{"compound": "ZrSiO₄ in non-crystalline form", "system": "one He atom, site of lowest insertion energy in one supercell, nearest atom of the unperturbed glass 2.86 Å from its center, tightest contact He–O 2.87 Å, thermal motion neglected", "method": "r²SCAN+rVV10", "remark": "a learned potential made the glass", "guest harm. vib. freq. (highest, glass fixed) [cm-1]": 150, "2nd highest harmonic frequency from the guest-only partial Hessian [cm-1]": 130, "rigid-host harmonic frequency ω of guest mode 3 (in descending order of frequency) [cm-1]": 90}